Simulation summary

| formula | space group | system | functional | remark | result |
|---|---|---|---|---|---|
| tetragonal ScKTe<sub>4</sub> | P4/nbm | - | PBEsol | without LO-TO splitting | ω<sub>max</sub>(Γ) 206 cm^-1 |
| triclinic AuCdF<sub>5</sub> | P-1 | under biaxial strain of -2.25% in the (001) plane | PBEsol | - | CBM effective mass 3.71 m0 |